Calculations on Au2O(SeO3)2 [Pba2] (at 300 K) with r2SCAN+rVV10 yield a median speed (heat carriers along the worst direction) of 1.1 km/s and a median lifetime (heat carriers along the worst direction) of 13 ps.

With r2SCAN+U, we obtain for Mg2Co3O8 [P63mc] (at 600 K) a median speed (heat carriers along the best direction) of 3.6 km/s and a median lifetime (heat carriers along the best direction) of 5.9 ps.

Calculations on Sc₃In₃ZrSe₈ [R3̄m] (T = 300 K) with r2SCAN+rVV10 yield a median speed (heat carriers along the worst direction) of 1.3 km/s and a median lifetime (heat carriers along the worst direction) of 6.8 ps.

Calculations on Na₂TiOS₂ [P2₁/c] (T = 300 K) with r2SCAN meta-GGA yield a median speed (heat carriers along the best direction) of 2.2 km/s and a median lifetime (heat carriers along the best direction) of 3.1 ps.

With r2SCAN meta-GGA, we obtain for Sr₂Cu(BO₃)₂ [C2/m] (T = 300 K) a median speed (heat carriers along the worst direction) of 1.6 km/s and a median lifetime (heat carriers along the worst direction) of 3.3 ps.

With r2SCAN meta-GGA, we obtain for Y₃AgSiS₇ [P6₃] (T = 300 K) a median speed (heat carriers along the worst direction) of 1.9 km/s and a median lifetime (heat carriers along the worst direction) of 7.8 ps.

With r2SCAN meta-GGA, we obtain for YCuSe₂ [C2/m] (T = 300 K) a median speed (heat carriers along the best direction) of 1.8 km/s and a median lifetime (heat carriers along the best direction) of 13 ps.

Calculations on Ba2InAlSe5 [Cmc21] (at 300 K) with r2SCAN+rVV10 yield a median speed (heat carriers along the worst direction) of 1.7 km/s and a median lifetime (heat carriers along the worst direction) of 20 ps.

With r2SCAN meta-GGA, we obtain for Ca₂MnGaS₅ [Cmc2₁] (T = 300 K) a median speed (heat carriers along the worst direction) of 1.6 km/s and a median lifetime (heat carriers along the worst direction) of 8.4 ps.

With r2SCAN+rVV10, we obtain for NbS₂Br₂ [C2/m] (T = 600 K) a median speed (heat carriers along the best direction) of 2.3 km/s and a median lifetime (heat carriers along the best direction) of 8.0 ps.

Calculations on BaAu₂SnS₄ [C222₁] (T = 600 K) with r2SCAN+rVV10 yield a median speed (heat carriers along the best direction) of 1.2 km/s and a median lifetime (heat carriers along the best direction) of 6.6 ps.

Calculations on wurtz-stannite Li₂CdGeO₄ (T = 300 K) with r2SCAN meta-GGA yield a median speed (heat carriers along the best direction) of 2.2 km/s and a median lifetime (heat carriers along the best direction) of 16 ps.

With r2SCAN+rVV10, we obtain for Cs₂Pd₃Se₄ [Fmmm] (T = 300 K) a median speed (heat carriers along the best direction) of 1.1 km/s and a median lifetime (heat carriers along the best direction) of 10 ps.

With r2SCAN+rVV10, we obtain for PaS₂I [Pmmn] (T = 300 K) a median speed (heat carriers along the best direction) of 1.4 km/s and a median lifetime (heat carriers along the best direction) of 17 ps.

With r2SCAN+rVV10, we obtain for KAlTe₂ [I4/mcm] (T = 600 K) a median speed (heat carriers along the worst direction) of 1.2 km/s and a median lifetime (heat carriers along the worst direction) of 5.8 ps.

Calculations on CsVS₂ [C2/c] (T = 300 K) with r2SCAN+rVV10 yield a median speed (heat carriers along the best direction) of 2.2 km/s and a median lifetime (heat carriers along the best direction) of 2.7 ps.

Calculations on β-HfNBr [R3̄m] (T = 300 K) with r2SCAN+rVV10 yield a median speed (heat carriers along the best direction) of 2.1 km/s and a median lifetime (heat carriers along the best direction) of 15 ps.

With r2SCAN+U, we obtain for BaNi₂(PO₄)₂ [R3̄] (T = 600 K) a median speed (heat carriers along the worst direction) of 2.0 km/s and a median lifetime (heat carriers along the worst direction) of 6.0 ps.

Calculations on NaCaLaH₆ [P3] (T = 300 K) with r2SCAN meta-GGA yield a median speed (heat carriers along the best direction) of 2.3 km/s and a median lifetime (heat carriers along the best direction) of 2.2 ps.

Calculations on Mg2Pt3O8 [C2/m] (at 600 K) with r2SCAN meta-GGA yield a median speed (heat carriers along the worst direction) of 2.1 km/s and a median lifetime (heat carriers along the worst direction) of 28 ps.

With r2SCAN+rVV10, we obtain for NiPtS₄ [P2/m] (T = 600 K) a median speed (heat carriers along the best direction) of 2.9 km/s and a median lifetime (heat carriers along the best direction) of 20 ps.

Calculations on CoGeTe₃ [R3̄] (T = 600 K) with r2SCAN+rVV10 yield a median speed (heat carriers along the best direction) of 2.1 km/s and a median lifetime (heat carriers along the best direction) of 22 ps.

With r2SCAN+U, we obtain for MnGaIrO6 [C2/c] (at 300 K) a median speed (heat carriers along the best direction) of 2.6 km/s and a median lifetime (heat carriers along the best direction) of 18 ps.

Calculations on CuGeF₆ [P1̄] (T = 300 K) with r2SCAN meta-GGA yield a median speed (heat carriers along the worst direction) of 1.8 km/s and a median lifetime (heat carriers along the worst direction) of 5.2 ps.

Calculations on CuPtTeO6 [C2/c] (at 600 K) with r2SCAN meta-GGA yield a median speed (heat carriers along the worst direction) of 1.3 km/s and a median lifetime (heat carriers along the worst direction) of 6.1 ps.

With r2SCAN meta-GGA, we obtain for AgGeTeO6 [C2/c] (at 300 K) a median speed (heat carriers along the worst direction) of 1.7 km/s and a median lifetime (heat carriers along the worst direction) of 24 ps.

With r2SCAN meta-GGA, we obtain for Pr₂O₂Te [I4/mmm] (T = 300 K) a median speed (heat carriers along the best direction) of 1.8 km/s and a median lifetime (heat carriers along the best direction) of 8.2 ps.

With r2SCAN+U, we obtain for Mn(SeO₃)₂ [P2₁/c] (T = 300 K) a median speed (heat carriers along the best direction) of 2.4 km/s and a median lifetime (heat carriers along the best direction) of 20 ps.

Calculations on W3MoSe2S6 [P3m1] (at 600 K) with r2SCAN+rVV10 yield a median speed (heat carriers along the worst direction) of 1.4 km/s and a median lifetime (heat carriers along the worst direction) of 92 ps.

Calculations on CaPd(BO₃)₂ [R3̄] (T = 300 K) with r2SCAN meta-GGA yield a median speed (heat carriers along the best direction) of 3.2 km/s and a median lifetime (heat carriers along the best direction) of 12 ps.

With r2SCAN meta-GGA, we obtain for RbLuO₂ [R3̄m] (T = 300 K) a median speed (heat carriers along the worst direction) of 1.6 km/s and a median lifetime (heat carriers along the worst direction) of 12 ps.

With r2SCAN+rVV10, we obtain for CaSc₂Te₄ [P2/m] (T = 300 K) a median speed (heat carriers along the best direction) of 1.4 km/s and a median lifetime (heat carriers along the best direction) of 16 ps.